Calculated properties

With DFT (PBEsol), we obtain for Cs2SICl3Br2 (Fmm2) a bulk modulus of 11 GPa.